With RPBE on rescaled r²SCAN geometries, we obtain for an isolated 1.17 nm thick (110) slab of Nb (space group Im-3m, No. 229) (5 atomic layers thick, top surface covered by an ordered hydrogen overlayer at 6.4 atoms nm⁻²) (remark: not checked against measurements) a [E(slab + n H) − E(slab) − (n/2) E(H2)]/n without ZPE of -0.80 eV. With r2SCAN meta-GGA, we obtain for a free-standing 1.11 nm thick (001) film of NiSi (space group Pnma) (16 atomic layers, both faces Si-terminated and cut 0.59 Å above the next Ni layer, with 5.9 H atoms/nm² adsorbed in an ordered layer on the top face) (remark: not checked against measurements) a [E(slab + n H) − E(slab) − (n/2) E(H2)]/n without ZPE of -0.55 eV.